According to r2SCAN, vacancy-mediated migration of beryllium in tungsten disilicide (WSi2) (space group I4/mmm, #139) (Si-substitutional, in a pair with V_Si, rich limits at Δμi = 0 or zero vacancy formation energy, whichever is reached first, without other compounds) (remark: this method missed its lab check; may not be converged with the cell's size; diffusion in real samples may be far faster) has a W-rich activation energy for diffusion via equilibrium vacancies of 2.70 eV and a Si-rich activation energy for diffusion via equilibrium vacancies of 3.16 eV.
According to RPBE//rev-vdW-DF2, OH/Si-covered δ-Ni2Si(100) (b < a < c, Ni-terminated, 15.3 Si/nm²) (slab cell with a surface area of 1.05 nm²) (remark: the same calculation in rev-vdW-DF2 missed its lab check on clean surfaces) has an energy of formation from H2O(g) and H2(g) of -0.79 eV and a change in E_ads with respect to the pristine surface (positive = less strongly bound) of -0.53 eV.
At the ωB97M-V//ωB97X-D3(BJ) level, gaseous WCl5(py) (name: pentachloro(pyridine)tungsten) shows a W 5d AO contribution to the ionized MO (vertical ionization) of 64 %, a Cl 3p AO contribution to the ionized MO (vertical ionization) of 33 % and a hole-orbital RMS radius (vertical ionisation) of 1.8 Å.
At the LDA level, perovskite (CaTiO3)_8 containing 4 Ca-site Na and 4 Ti-site Ta (single quasirandom supercell with P1 symmetry at zero stress, pseudocubic axes a, b, c from shortest to longest) (remark: not checked against measurements; the perovskite cell's tilts and polarity may come from its cation order; the cell is polar, so this may be a frozen ferroelectric's response; includes local shifts around the defects) shows an ionic contribution to the polarization based on formal charges of 8.8 μC cm⁻².
According to r2SCAN, monoclinic P21/c HfO2 with 12.5% cation-site Sc doping and 3.12% of O sites vacant for charge compensation (in-plane cell vectors of the polar phase's (001) plane scaled by 0% biaxial strain, own orientation of lowest energy, one special quasi-random Hf28Sc4O62 cell) (remark: not checked against measurements) has a calculated bandgap (counting any defect levels) of 4.07 eV.
At the r2SCAN level, a Zn atom (bonded to 4 O; 2.99 Å from the defect) at interstitial H (charge -1; as H on metal; nearest metals Zn at 1.7 Å, Zn at 1.8 Å, Zn at 2.4 Å, Zn at 3.0 Å and Zn at 3.3 Å) in amorphous indium zinc oxide with an atomic In:Zn ratio of 1:3 (remark: not checked against measurements; a learned potential made the glass; it may ionize in a larger cell; usually not the lowest form at this charge; without the cell's charged background, about 0.2 eV higher per unit of positive charge; with the core hole its sign may differ) shows an initial-state contribution to the Zn 1s binding energy shift from the average over Zn atoms in the defect-free film of 0.18 eV and an initial-state ΔBE(Zn 1s) vs. the same atom without the defect of -0.02 eV.
According to r²SCAN+rVV10, the reaction Ge-Se + H2S → Ge-SH + H-Se of one molecule with one Ge-Se bond in vitreous GeSe2 (one 2.36 Å bond taken as typical, in a 102° Ge–Se–Ge linkage with 4 Se on the attacked Ge and 2 Ge on the leaving-group Se, once the product has formed) (remark: a learned potential made the glass) has a Ge–Se distance (attacked atom to leaving atom) of 3.07 Å, a Ge···S separation of the attacked centre and the guest molecule's S of 2.23 Å, a distance between the attacking molecule's sulfur and the transferring hydrogen of 4.58 Å and a distance between the leaving Se and the transferred H of 1.48 Å.
According to r²SCAN+rVV10, a surface Pt atom (bonded to O and 9 Pt, and to C of the adsorbate; 0.8 Å below the adsorbate-free surface's top heavy atom) beside the adsorbed product of the step RuCp2 → Ru(C5H5)* + C5H5* on Pt(111) with one fcc-bound O atom per four top-layer Pt atoms (2×2 periodicity) (coverage = 0.94/nm2) (remark: the program warned about the relaxation's electronic state; the product may have lower forms) has a Pt–O bond length of 2.06 Å, a min. Pt-Pt bond distance of 2.60 Å, a maximum bond distance r_max(Pt–Pt) of 3.10 Å and a surface–adsorbate Pt–C bond length of 2.17 Å.